Computed values

Compound & Symmetry & Case & Functional & Remark & Result \\
\hline
CmAs & - & (001) film, about 12 Å thick & PBEsol+SOC & - & density of states within about 0.2 eV of the Fermi energy 0.185 states/eV per atom; largest local spin magnetic moment μ$_{spin}$ 6.480 μB; highest atom-resolved orbital moment m$_{L}$ in absolute value 0.089 μB \\
Ti$_{6}$RuCu$_{5}$ & Cm & neutral Ru-on-Cu antisite defect (site 3 of 3), 36-atom cell, from the pure elements & DFT (PBEsol) & - & ΔE$_{f}$ -0.02 eV \\
In4GaTe3Se2 & R-3m & (11-20) surface, 4.2 Å film & DFT (PBEsol) & - & electron work function 4.63 eV \\
Fe$_{2}$Rh$_{3}$Cu & P-3m1 & (10-10) facet, 7.2 Å film & HSE06 hybrid DFT & doubtful: the cells may differ in a second way, such as a distortion that only some of them made, so their differences needn't come from the stated change & density of states within about 0.2 eV of the Fermi energy 0.340 states/eV per atom; spin polarization near E$_{F}$ -52.45 %; largest local spin magnetic moment μ$_{spin}$ 3.550 μB \\
Sc4TeSe3 & Pmmm & neutral Se vacancy (site 1 of 2), 32-atom cell & r2SCAN meta-GGA & - & average outward displacement of the defect's nearest neighbors -0.181 Å; largest displacement of a host atom 0.258 Å \\
NaTl$_{2}$AlF$_{6}$ & Fm-3m & (110) facet, 5.9 Å film & r²SCAN+rVV10 & - & γ$_{surf}$ 0.51 J/m2 \\
BaSr$_{3}$Mg$_{2}$S$_{4}$Br$_{4}$ & Amm2 & - & HSE06 hybrid DFT & - & V/N 27.7 Å³/atom \\
Ga$_{3}$Al$_{2}$PAs$_{4}$ & Cm & (010) facet, 4.0 Å film & HSE06 hybrid DFT & - & mean NN distance 2.358 Å; slab thickness d between the centres of the outermost atoms 2.609 Å; minimum atomic pair distance r$_{min}$ 2.287 Å \\
VSnS2Se2 & Pm & sheet, 1 layer & r2SCAN meta-GGA & doubtful & electron work function 5.96 eV \\
Zr$_{5}$CuSb$_{3}$ & P6$_{3}$/mcm & substitutional Fe on the Cu site, 1 in 4 & r2SCAN meta-GGA & - & lattice parameter a 8.611 Å; c-axis length 5.832 Å; average distance from the dopant site to its 8 nearest neighbors 2.634 Å; volumetric strain based on volume per atom 0.152 % \\
NaSrGaF$_{6}$ & P312 & neutral vacancy on the F sublattice, 27-atom cell & HSE06 hybrid DFT & - & largest displacement of a host atom 0.108 Å \\
MgZr$_{9}$In$_{2}$ & P4/mmm & neutral H in an interstitial position, 24-atom cell & r2SCAN meta-GGA & - & largest displacement of a host atom 0.018 Å \\
ThSi2-type yttrium disilicide & - & substitutional Ga on the Si site, 1 in 36 & optB88-vdW & doubtful: it includes the strain energy of another functional's geometry & ΔE$_{sub}$ -0.36 eV \\
Tl2MnSnCl6 & R-3 & Cr substituting for Mn, 1 in 4 & r2SCAN meta-GGA & not the ground state & lattice parameter a 7.454 Å; c-axis length 17.60 Å; average distance from the dopant site to its 6 nearest neighbors 2.464 Å; volumetric strain based on volume per atom -1.064 % \\
Nb3MoAl2C2 & P3m1 & Cr substituting for Nb (site 1 of 3), 1 in 12 & r2SCAN meta-GGA & - & ΔE$_{sub}$ 1.60 eV \\
Sc3Rh2 & P-3m1 & (0001) surface, 5.5 Å film & r2SCAN meta-GGA & - & calculated energy gap 0.00 eV \\